Compound, Symmetry, Case, Method, Remark, Result
amorphous Ga-Zn oxide (Ga:Zn = 1:1), -, "O atom (bonded to 1 Ga and 2 Zn; 3.34 Å from the defect) at an O vacancy (charge +2; the missing O was bonded to 4 Zn; nearest metals Zn at 2.3 Å, Zn at 2.5 Å, Zn at 2.7 Å, Zn at 2.7 Å and Ga at 3.3 Å)", HSE06 on r2SCAN geometries, such values missed their lab check; a learned potential made the glass, quadrupole coupling C_Q of ¹⁷O 5.68 MHz
Sb-doped anatase TiO2 (4 Sb on Ti sites and 1 Ti vacancy per 12 formula units), -, "lowest-energy config. found, stress σ = 0, s.g. P1", r2SCAN+rVV10, not checked against measurements, effective coordination number of Sb 5.9; largest displacement of Sb from its ideal site 0.10 Å; largest displacement of O from its ideal site 0.30 Å
In-Ga-O in the amorphous phase (In:Ga at. ratio 1:2), -, "Ga atom (neighbours O at 1.89, 1.96, 2.00 and 2.01 Å; H at 1.63 Å; nearest metal Ga at 2.96 Å; 1.63 Å from the defect) at interstitial H (charge -1; as H on metal; nearest metals Ga at 1.6 Å, Ga at 1.8 Å, Ga at 2.9 Å, Ga at 3.1 Å and In at 3.2 Å)", r²SCAN, "not checked against measurements; a learned potential made the glass; usually not the lowest form at this charge; includes a lasting rearrangement of the glass; without the cell's charged background, about 0.2 eV higher per unit of positive charge; with the core hole its sign may differ", initial-state Ga 1s binding-energy shift (relative to its element's mean in the defect-free film) 0.07 eV; initial-state Ga 1s binding-energy shift (relative to the same atom without the defect) -0.20 eV
WN, Pm-3m, "carbon trapped by the tungsten vacancy, C adjacent to 5 W", r²SCAN, not checked against measurements, "binding energy of interstitial C to the vacancy (positive if they attract, without zero-point energy) 1.07 eV; binding energy of interstitial C to the vacancy (positive if they attract, with zero-point energy) 1.06 eV"
amorphous phase of In-Ga-Zn-O with 1:2:1 cation stoichiometry, -, "O atom (of a hydroxyl; neighbours Ga at 1.88 Å (which has 4 O), In at 2.11 Å (4 O); H at 1.005 Å; 1.0 Å from the defect) at interstitial H (charge +1; as a hydroxyl; nearest metals Ga at 2.4 Å, Ga at 2.5 Å, In at 2.6 Å, Ga at 2.7 Å and In at 3.0 Å), 1 eV line broadening, absolute energy scale set by the measured peak of ZnO", LAK with a full core hole on r2SCAN geometries, such values missed their lab check; a learned potential made the glass, onset of the O K-edge absorption (where the cross-section reaches 0.25 Mb) 533.61 eV; centroid of the O K-edge absorption (over 528 to 548 eV) 539.77 eV; peak energy of the O K-edge absorption (1st of 2 peaks) 534.7 eV; peak energy of the O K-edge absorption (2nd of 2 peaks) 539.3 eV
"hydroxylated m-HfO2(-111) with 2.3 terminal OH, 2.3 bridging OH and 2.3 H2O per nm²", -, "C atom (in C5HF6O2; bonded to 3 F and C; one of 2 alike) of reacted hexafluoroacetylacetone (enol) (split into C5HF6O2 (on Hf) and H (on O)), θ = 0.76 nm⁻²", r2SCAN+rVV10, other products may be lower, shortest bond length C-F 1.34 Å; longest bond length C-F 1.35 Å; bond length C-C 1.54 Å; height above the adsorbate-free surface's top heavy atom 3.0 Å
diamond cubic Si, Fd-3m, "Au on Si's site next to interstitial vanadium (V, which isn't a vacancy), charge -1, spin 3/2, about C3v symmetry, nucleus: Si with 4 Si at 2.34 to 2.36 Å, 5.97 Å from the atom with the most spin, mean of 3 alike", DD-PBE0 on HSE06 geometries, sensitive to the k-mesh; the isotropic part lacks core polarization, isotropic ²⁹Si hyperfine coupling a -5.53 MHz; axial ²⁹Si hyperfine coupling b (A∥ = a + 2b) -0.43 MHz
elementary step Al(CH3)3* + RuCl2(CO)3* → Al(CH3)3Cl* + RuCl(CO)3* on Al/Ru-terminated RuAl(110), -, -, rev-vdW-DF2, this method puts whole depositions too far uphill, reaction energy (each species adsorbed separately) 0.16 eV